Calculated properties

Formula & Symmetry & Case & Theory & Remark & E$_{vac}$ − E$_{CBM}$ [eV] \\
\hline
ordered Cd$_{0.5}$Hg$_{0.5}$S & - & (100) film, approx. thickness: 10 Å, orientation: {110} (parent cubic basis), substitution: Se for outermost S & TASK & - & 3.94 \\
Co$_{3}$O$_{6}$Rb(010) & C2/m, monoclinic & 8.4-Å-thick slab & r²SCAN & - & 5.41 \\
Sr4PbS5 & I4/m & (110) surface, 6.7 Å film & HSE & - & 1.45 \\
BrHIn(001) & C2/m, monoclinic & 13.4-Å-thick slab & DFT-LDA & - & 3.24 \\
K2GeF6 & Fm-3m & (110) surface, 8.7 Å film & WC & - & 2.01 \\
CaY2Se4 & Imma & (110) surface, 8.7 Å film & r2SCAN+rVV10 & - & 3.40 \\
Ag$_{2}$SnTe$_{3}$(010) & Fdd2, orthorhombic & 6.8-Å-thick slab & HISS & - & 5.29 \\
Ga$_{5}$InSe$_{5}$Te & Cm, monoclinic & sheet, number of layers: 2 & rVV10 & doubtful & 4.53 \\